DFT results

barium strontium hydride BaSrH$_4$ (space group P4/mmm), (2 0 1) facet by r²SCAN => γ$_{surf}$ 0.38 J/m^2
Sc$_5$Ge$_4$Se$_{14}$ (space group C2/m) by r2SCAN+rVV10 => net magnetic moment μ 0.00 μB per atom
Cu2FeS3 (space group Imm2) by r²SCAN => mass per unit volume 4.34 g/cm3, formation energy ΔE$_{cp}$ relative to the most competing phases 19 meV/atom, E$_{coh}$ 3.99 eV/atom, DOS at the Fermi level 0.66 per eV per atom
cesium iridium arsenide CsIr$_2$As$_2$ (space group I4/mmm) by r2SCAN+rVV10 => G 44 GPa, E 108 GPa
(0001)-oriented In$_2$Sc$_3$Ag$_2$Li$_3$O$_{10}$ surface (space group P$\bar{3}$m1) by r²SCAN => γ$_{surf}$ 0.78 J/m^2
titanium nickel silicide Ti$_6$Ni$_{17}$Si$_7$ (space group I4mm), neutral V$_\text{Ni}$, under nickel-rich conditions by r²SCAN => E$_f$ -0.11 eV
BeGaPSe (space group Pmn21) by HSE => calculated smallest direct gap 2.32 eV, mass per unit volume 4.16 g/cm3
DyTm3O6 (space group Ia-3) by r²SCAN => high-frequency dielectric constant ε$_∞$ (r2SCAN) 3.74
Li7Nb9O18 (space group Cm), no spin by r²SCAN => enthalpy of formation -2.59 eV/atom
rhombohedral YOF (space group R-3m), interstitial Na by the study of a defect (r2SCAN, against HSE06's band edges) => E$_{form}$ (mid-gap Fermi level, growth conditions favoring the defect) 0.14 eV, Na_i formation energy (E$_F$ at midgap, elemental Na reference) 0.14 eV
(10$\bar{1}$7)-oriented Pt$_7$OsRu$_8$VSc$_{15}$ surface (space group R3m) by GGA-PBEsol => γ$_{surf}$ 2.09 J/m^2
magnesium zirconium sulfide MgZrS$_2$ (space group P6$_3$/mmc), (10$\bar{1}$3) facet by r²SCAN => γ$_{surf}$ 1.22 J/m^2
intermetallic Ru$_7$Cu (space group P$\bar{3}$m1) by r²SCAN => enthalpy of formation 0.04 eV/atom
BaSnF4 (space group P4/nmm), (001) surface by r²SCAN => γ$_{surf}$ 0.06 J/m^2
PbP3 (space group R-3m) by r2SCAN+rVV10 => net magnetic moment μ 0.00 μB per atom
Co$_{47}$FeSi$_{23}$B (space group P1) by r²SCAN => largest atom-resolved magnetic moment 2.73 μ_B, magnetisation μ$_{0M}$ 0.62 T, absolute spin polarisation at the Fermi level 33 %, energy change from FM to the most stable non-FM ordering 6 meV per magnetic atom